Computed values

* Al(Me-amd) adsorbed on Rh(111), Me-amd: N,N'-dimethylacetamidinate: rev-vdW-DF2 nearest surface Rh distance from adsorbate Al 2.44 angstrom, internal Al-N bond length of the adsorbate 1.93 angstrom, max. C-N bond length (adsorbate) 1.44 angstrom, internal Al-C bond length of the adsorbate 2.34 angstrom, C-C bond length of the adsorbed species 1.49 angstrom
* OH-covered a-InGaZnO4 with 6.9 OH nm⁻², reaction O-SnMe3* + H2O → O-SnMe2(OH)* + CH4 (co-reactant's ligand exchange; following O-H* + SnMe4 → O-SnMe3* + CH4; the grafted Sn is bonded to one O of the surface), 1.16 nm² slab cell: ωB97M-V//r²SCAN+rVV10 (remark: not checked against measurements; one patch of a glass that a learned potential made) adsorption energy before reaction (negative if bound) -0.79 eV, reaction energy from separated reactants to separated products -0.82 eV, E(adsorbed products) − E(separated reactants), before desorption -0.95 eV, energy of desorption of the gaseous product 0.13 eV
* anatase TiO2 with 1 Sr for Ti and 1 O vacancy in 16 formula units, lowest arrangement found, stress-free, space group Pm, the ideal anatase cell's axes a ≤ b, single domain at 0 K and fixed strain: DFT (LDA) (remark: the same calculation in r2SCAN+rVV10 missed its lab check; the cell is polar, so this may be a frozen ferroelectric's response) b-axis large-signal dielectric constant κ for a ±1 MV/cm field swing 48.3, b-axis polarization induced by an electric field of 1 MV/cm 4.19 μC cm⁻², b-axis energy storage density (ESD) at 1 MV/cm 2.07 J/cm³
* Ca/Ti co-doped rocksalt AlN with 25% Ca and 25% Ti on the cation sites, zero stress, one Al24Ca12Ti12N48 special quasirandom structure (SQS): r²SCAN+rVV10 (remark: not checked against measurements) a 4.334 angstrom
* gas-phase reaction AlMe3 + NH3 → AlMe2(NH2) + CH4: transition-state theory on ωB97M(2)//PBE0-D3(BJ) (remark: not checked against measurements; the barrier from the reactants' complex may be much higher) lg(k′/s⁻¹) at 200 °C and 100 Pa coreactant partial pressure, pseudo-first-order -0.3, lg(k′/s⁻¹) at 300 °C and 100 Pa coreactant partial pressure, pseudo-first-order 0.2, lg(k′/s⁻¹) at 400 °C and 100 Pa coreactant partial pressure, pseudo-first-order 0.6
* the intermediate in the aqueous cleavage of the Si-N bond of SiH-NH at a corner of the cage Si4(NH)6, whose other corners bear H (a cluster model of silicon nitride) by water (helped by H3PO4), 3 further explicit waters, etchant at 1 mol/L, associative path; at this point: adduct: B3LYP-D4/C-PCM Si–N distance to the leaving group 2.059 angstrom, internuclear separation R(Si–O) of the new bond 1.922 angstrom, bond angle between the newly attached and departing groups 172 °
* slab model of the monoclinic Hf0.5Zr0.5O2 (111) surface (P21/c, free-standing, 5 cation layers), hafnium and zirconium occupying alternate planes, 3 HCl added to each face of the 49 Å² cell: r²SCAN on r²SCAN+rVV10 geometries (remark: not checked against measurements; sensitive to the arrangement of H) abs(E_vac(top face) − E_vac(bottom face)) 0.86 eV
* α-Al2O3, carbon atom occupying an aluminum lattice site, charge -1, atom: C with 3 O at 1.50 Å and 1 Al at 2.10 Å, part of the defect: r²SCAN ΔSCF (remark: such values missed their lab check; less sure, as charge may have moved towards the hole) C 1s binding energy minus that of carbon substituting for aluminum in charge state +1 -4.66 eV, core-hole screening contribution to the C 1s binding-energy shift with respect to substitutional C_Al with charge +1 -0.03 eV
* gas-phase ligand exchange SiH3N(CH3)2 + AlI3 → SiH3I + Al(N(CH3)2)I2: ωB97X-D3(BJ) first reactant's reacting Si–N bond length 1.72 angstrom, Mayer bond order (MBO) of the reactive Si–N bond in the first reactant 1.11, first reactant's Hirshfeld charge on silicon 0.34 e, length of the reacting Al–I bond in the second reactant 2.43 angstrom, MBO(Al–I) for the reacting bond in the second reactant 1.29, Hirshfeld partial charge on the Al atom of the second reactant 0.35 e
* amorphous In-Ga-Zn oxide (In:Ga:Zn = 1:3:2), Zn atom (bonded to 4 O at 1.87 to 2.17 Å), defect-free, quenched sample 3: LAK on r²SCAN geometries (remark: such values missed their lab check; a learned potential made the glass) ⁶⁷Zn quadrupolar coupling constant C_Q 28.7 MHz
* slab model of the monoclinic HfO2 (110) surface (P21/c, free-standing, 8 cation layers), under -3% biaxial strain, clean surfaces: r²SCAN+rVV10 (remark: not checked against measurements) effective coordination number (ECoN) of cation layer 1, counted from the surface (average of the two surfaces) 5.4, effective coordination number (ECoN) of cation layer 2, counted from the surface (average of the two surfaces) 6.6, effective coordination number (ECoN) of cation layer 3, counted from the surface (average of the two surfaces) 6.8, effective coordination number (ECoN) of cation layer 4, counted from the surface (average of the two surfaces) 6.8
* amorphous In-Ga-Zn oxide (In:Ga:Zn = 2:1:1), Ga atom (with a share of the trapped electrons; neighbours O at 1.82, 1.85 and 1.89 Å; nearest metal In at 2.89 Å; 1.63 Å from the defect) at an O vacancy (charge 0; the missing O was bonded to 2 In and 1 Ga; nearest metals Ga at 1.6 Å, In at 1.7 Å, In at 2.2 Å, Zn at 3.8 Å and In at 3.9 Å): r²SCAN ΔSCF (remark: not checked against measurements; a learned potential made the glass) Ga 2p core-level shift (CLS) from the mean Ga binding energy in the pristine film -0.02 eV